Compound; Case; Theory; Remark; I_IR per cell (in-plane, x + y) [km/mol]
hydroxylated α-cristobalite SiO2(101) (single silanols, 4.9 OH/nm²); "band of the rock of CH3 bonded to N (mixed with the antisymmetric deformation of CH3 bonded to N; the highest in wavenumber of 3 such; 3 modes per cell) at the reacting site after the step Mg-O-H* + Hf(NMe2)4 → Mg-O-Hf(NMe2)3* + HNMe2 (earlier: MgCp2 binds at O-H and loses Cp as CpH, then H2O replaces the grafted group's Cp with OH, releasing CpH), computational cell 1.6 nm² in area"; GGA-PBEsol; "not checked against measurements; the product may have lower forms; rough, from few k-points"; 92
otherwise H-terminated Si(001)-2×1; band of the symmetric Ge-H stretch of GeH2 bonded to two Ge (one mode per cell) at the reacting site after the step Ge2H6(g) → Ge2H5* + H* (at the two atoms of one dimer (bare Ge and bare Ge)), computational cell 2.4 nm² in area; GGA-PBEsol; "not checked against measurements; the product may have lower forms; rough, from few k-points"; 74